First-principles data

Q: What does SCAN+rVV10 give for GeSSe (No. 14) (remark: doubtful: it includes the strain energy of another functional's geometry)?
A: The formation energy per atom is -0.34 eV atom⁻¹.

Q: What does HSE06 hybrid DFT give for arsenic replacing sulfur (site 2 of 6) in MgCd5S6 (No. 156) (1/18 substitution)?
A: The calculated maximum gap around the Fermi energy is 1.689 eV and the calculated E_gap (HOMO-LUMO) is 0.000 eV.